Computed values

triclinic Li2Al2SiGe3O12 (P1), uniaxial strain ε = +1.6% along [100] by rSCAN (remark: doubtful) => directionally averaged hole effective mass (harmonic mean) 2.800 mₑ
orthorhombic BaZn2 (Imma) by PBE => cell parameter a 4.562 Å, length of lattice vector b 7.770 Å, lattice parameter c 9.719 Å, density 5.168 g cm⁻³, mean nearest-neighbour distance 2.891 Å, smallest first-neighbour distance of barium 3.547 Å